DFT results

monoclinic ZrO2 (#14), H interstitial adjacent to an O monovacancy (H_i–V_O), charge state +1, 3-fold coordinated O site, C1 symmetry by RPBE at r2SCAN's lattice (remark: the H fills the vacancy) => mean distance from H to 3 Zr neighbours (for the defect's H) 2.163 Å